First-principles data

non-crystalline Si<sub>0.76</sub>La<sub>0.24</sub>O<sub>0.788</sub>N<sub>0.728</sub>; r2SCAN+rVV10 (remark: a learned potential made the glass; this method failed its lab check; its conductivities tend to be low); Allen-Feldman thermal conductivity at 300 K: 0.770 W/(m K); thermal diffusivity at 300 K: 0.400 mm²/s
non-crystalline Sn<sub>6</sub>Sb<sub>59</sub>Se<sub>35</sub>; r2SCAN+rVV10 (remark: a learned potential made the glass; this method failed its lab check; its conductivities tend to be low); Allen-Feldman thermal conductivity at 300 K: 0.176 W/(m K); thermal diffusivity at 300 K: 0.134 mm²/s
amorphous Hf75Si25 oxide; r2SCAN+rVV10 (remark: a learned potential made the glass; this method failed its lab check; its conductivities tend to be low); Allen-Feldman thermal conductivity at 300 K: 0.701 W/(m K); thermal diffusivity at 300 K: 0.300 mm²/s
non-crystalline Si<sub>43</sub>N<sub>31</sub>H<sub>26</sub> (at.%, mass density 1.986 g cm⁻³); r2SCAN+rVV10 (remark: a learned potential made the glass; this method failed its lab check; its conductivities tend to be low); Allen-Feldman thermal conductivity at 300 K: 0.604 W/(m K); thermal diffusivity at 300 K: 0.371 mm²/s
non-crystalline Ge<sub>18</sub>Sb<sub>20</sub>Se<sub>62</sub>; r2SCAN+rVV10 (remark: a learned potential made the glass; this method failed its lab check; its conductivities tend to be low); Allen-Feldman thermal conductivity at 300 K: 0.153 W/(m K); thermal diffusivity at 300 K: 0.118 mm²/s
non-crystalline Sb<sub>15</sub>Te<sub>56</sub>Se<sub>9</sub>S<sub>20</sub>; r2SCAN+rVV10 (remark: a learned potential made the glass; this method failed its lab check; its conductivities tend to be low); Allen-Feldman thermal conductivity at 300 K: 0.143 W/(m K); thermal diffusivity at 300 K: 0.118 mm²/s
non-crystalline Si<sub>70</sub>B<sub>13</sub>C<sub>17</sub> (mass density 2.531 g cm⁻³); r2SCAN+rVV10 (remark: a learned potential made the glass; this method failed its lab check; its conductivities tend to be low); Allen-Feldman thermal conductivity at 300 K: 0.793 W/(m K); thermal diffusivity at 300 K: 0.408 mm²/s
non-crystalline Si<sub>0.63</sub>Al<sub>0.37</sub>O<sub>1.343</sub>N<sub>0.315</sub>; r2SCAN+rVV10 (remark: a learned potential made the glass; this method failed its lab check; its conductivities tend to be low); Allen-Feldman thermal conductivity at 300 K: 1.08 W/(m K); thermal diffusivity at 300 K: 0.544 mm²/s
an amorphous solid of 80.0% TeO2, 15.0% Li2O, 5.0% Nb2O5 by moles; r2SCAN+rVV10 (remark: a learned potential made the glass; this method failed its lab check; its conductivities tend to be low); Allen-Feldman thermal conductivity at 300 K: 0.548 W/(m K); thermal diffusivity at 300 K: 0.257 mm²/s
non-crystalline 39.9Al<sub>2</sub>O<sub>3</sub>·50.3SiO<sub>2</sub>·9.8MgO; r2SCAN+rVV10 (remark: a learned potential made the glass; this method failed its lab check; its conductivities tend to be low); Allen-Feldman thermal conductivity at 300 K: 1.15 W/(m K); thermal diffusivity at 300 K: 0.528 mm²/s
non-crystalline (In<sub>2</sub>O<sub>3</sub>)<sub>0.852</sub>(ZnO)<sub>0.148</sub>; r2SCAN+rVV10 (remark: a learned potential made the glass; this method failed its lab check; its conductivities tend to be low); Allen-Feldman thermal conductivity at 300 K: 0.789 W/(m K); thermal diffusivity at 300 K: 0.318 mm²/s
non-crystalline 49TiO<sub>2</sub>·18.7Nb<sub>2</sub>O<sub>5</sub>·21.9SiO<sub>2</sub>·10.3Al<sub>2</sub>O<sub>3</sub>; r2SCAN+rVV10 (remark: a learned potential made the glass; this method failed its lab check; its conductivities tend to be low); Allen-Feldman thermal conductivity at 300 K: 0.953 W/(m K); thermal diffusivity at 300 K: 0.424 mm²/s
amorphous Si91Zr9 oxide; r2SCAN+rVV10 (remark: a learned potential made the glass; the cells have voids; this method failed its lab check; its conductivities tend to be low); Allen-Feldman thermal conductivity at 300 K: 0.828 W/(m K); thermal diffusivity at 300 K: 0.495 mm²/s
amorphous In79W13Si8 oxide; r2SCAN+rVV10 (remark: a learned potential made the glass; this method failed its lab check; its conductivities tend to be low); Allen-Feldman thermal conductivity at 300 K: 0.669 W/(m K); thermal diffusivity at 300 K: 0.284 mm²/s
non-crystalline 47.6HfO<sub>2</sub>·22Al<sub>2</sub>O<sub>3</sub>·30.5TiO<sub>2</sub>; r2SCAN+rVV10 (remark: a learned potential made the glass; this method failed its lab check; its conductivities tend to be low); Allen-Feldman thermal conductivity at 300 K: 0.981 W/(m K); thermal diffusivity at 300 K: 0.376 mm²/s
non-crystalline 33.3Al<sub>2</sub>O<sub>3</sub>·42.7SrO·24TiO<sub>2</sub>; r2SCAN+rVV10 (remark: a learned potential made the glass; this method failed its lab check; its conductivities tend to be low); Allen-Feldman thermal conductivity at 300 K: 0.831 W/(m K); thermal diffusivity at 300 K: 0.388 mm²/s